Computed values

When YScSe2 [Cm, monoclinic] is calculated with DFT-HSE06, the electronic DOS in a window of about ±0.4 eV centered on the Fermi energy is 0.271 states/eV per atom. We ran r²SCAN+rVV10 on PtSBr2 [P2_1/m, monoclinic] (+2% biaxial strain in the (100) plane, other dimensions held) and found that its minimum optical phonon frequency ω_min at the Γ point (imaginary modes negative) is 34.09 cm^-1. When In2Ga3As4P [I-4m2, tetragonal] is calculated with DFT-r2SCAN, the conduction-band effective mass is 0.04 m₀. We ran PET-MAD-S 1.6 (machine-learned potential) on Sc3Zn2Ge [P-3m1, trigonal] and found that its elastic stiffness c44 is 33.28 GPa, its polycrystalline Poisson's ratio ν (Hill average) is 0.293, its vL (polycrystal) is 4.995 km/s, its polycrystalline transverse sound velocity is 2.704 km/s and its ΘD (elastic) is 339.6 K.